Computed values

Calculations on AuAsH4 (Cmmm) (under an applied pressure of 4.5 GPa) with optB88-vdW (remark: doubtful: the k-mesh, or the interpolation on it, may be too coarse) yield a D(E) averaged from about 0.2 eV below to about 0.2 eV above E_F of 0.149 states/eV per atom.